First-principles data

Task: estimate the rev-vdW-DF2 result for NH$_3$/Ru(10$\bar{1}$0), clean surface (adsorbed without dissociation, 1.09/nm²).
Answer: shortest N-Ru bond length between adsorbate and surface 2.19 Å